Computed values

Hf4Ir2In5 (P2/m)
functional: r2SCAN meta-GGA
mean Bader charge (Hf): 1.50 e
mean Bader charge (Ir): -1.89 e
mean Bader charge (In): -0.44 e